Crystal; Case; Method; Remark; log₁₀ of the net reaction rate per surface site (s⁻¹) at 250 °C, side reactions ignored; log₁₀ of the net reaction rate per surface site (s⁻¹) at 400 °C, side reactions ignored; log₁₀ of the net reaction rate per surface site (s⁻¹) at 550 °C, side reactions ignored
clean Cu(111); "reaction Si2Cl6 → Si(SiCl3)Cl2* + Cl* at a full inhibitor layer of aniline (bound by aniline → C6H6N* + ½ H2; 5.4 per nm²), lateral cell area 1.48 nm², under 10 Pa of gas"; transition-state theory on optB88-vdW//r²SCAN+rVV10; "not checked against measurements; a surface atom is drawn up, over an unknown barrier; from a constrained structure, not a true saddle; its electronic state is in doubt; the final products' energy is unknown; with estimated vibrations"; -23.3; -18.2; -14.8